Calculated properties

Compound	Space group	System	Method	Cell volume per atom [Å3/atom]
orthorhombic tribromofluoromethane	Pnma	at a pressure of 1.5 GPa	r²SCAN+D3(BJ)	23.2
cubic Zn4P6N12O	I-43m	-	PET-OMat-S (machine-learned potential)	11.5
BiVCl6	R-3	-	SevenNet-0 (machine-learned potential)	27.0
monoclinic ordered Ge3Sn0.5Si1.5C3	Pm	-	GGA-PBEsol	14.0
rhombohedral YNi4InAl2	R-3m	-	r2SCAN meta-GGA	15.6
Ga3AlBSb5	R3m	+1% biaxial strain in the (0001) plane	GGA-PBEsol	26.9
monoclinic NaO2I	C2/c	-	r2SCAN meta-GGA	16.5
Hg2Zn5S7	I-4m2	-	SevenNet-0 (machine-learned potential)	22.0
trigonal Sc3AgZn2	P-3m1	-	PET-OMat-S (machine-learned potential)	19.4
cubic RhCoZnAl	F-43m	-	MACE-MPA-0 (machine-learned potential)	12.9
rhombohedral In4NSb3	R3m	at a pressure of 6 GPa	MACE-MPA-0 (machine-learned potential)	27.5
ZrSb	P213	-	TM	22.2
orthorhombic WMoC	Pca2_1	-	r²SCAN+rVV10	12.4
Ta2Mo5	R-3m	+2% biaxial strain in the (10-10) plane	GGA-PBEsol	16.3
trigonal ordered TaW4.5Mo0.5	P-3m1	-1.6% isotropic strain within the (11-20) plane	r2SCAN meta-GGA	15.9
orthorhombic Pb2SnS3	Immm	-	SevenNet-l3i5 (machine-learned potential)	26.4